Computed values

Within DFT (PBEsol), γ-Bi<sub>2</sub>Sn<sub>2</sub>O<sub>7</sub> (biaxially strained by -1% in the (110) plane) is found to have a volume of 13.5 Å³ per atom.